Simulation summary

* SrMg$_{2}$Ir$_{2}$, (100) slab, about 11 Å thick (on the ordered crystal's own axes), with Rh for the outermost Ir: HSE06 vacuum work function 3.79 eV
* TaNbNi2 (space group Imma): MACE-MPA-0 (machine-learned potential) B$_{0}$ 152 GPa
* monoclinic MgHf$_{5}$Ir$_{6}$ (space group C2/m), iridium-site platinum (Pt$_{Ir}$) (next to 6 Hf, 4 Ir and 2 Mg), 1 in 12: r²SCAN ΔE$_{sub}$ 0.07 eV
* La2Pt3NiIn2 (space group P3m1): r2SCAN+rVV10 (remark: doubtful: it includes the strain energy of another functional's geometry) formation enthalpy -0.84 eV per atom